Simulation summary

Formula	Space group	Case	Theory	Nearest-neighbor distance averaged over all atoms [Å]	Slab thickness between the outermost nuclei [Å]	min. internuclear distance [Å]
Zn<sub>2</sub>SnAs<sub>3</sub>	Cc, #9	(010) facet, slab thickness = 6.1 Å	r2SCAN	2.472	4.541	2.429